{"formula": "a-InGaZnO4 (cooling rate 3 K/ps)", "case": "hydroxyl's O at interstitial H (charge +1)", "xc": "LAK ΔSCF on r2SCAN geometries", "remark": "a learned potential made the glass; without the cell's charged background, about 0.2 eV higher per unit of positive charge; some sites include a lasting rearrangement of the glass", "site-averaged oxygen 1s core-electron binding energy shift (ΔCEBE) for the 3 sites bonded to 1 indium and 1 zinc atoms, relative to the oxygen mean in the defect-free film [eV]": 1.12, "site-averaged oxygen 1s core-electron binding energy shift (ΔCEBE) for the 4 sites bonded to 1 indium and 2 zinc atoms, relative to the oxygen mean in the defect-free film [eV]": 1.41}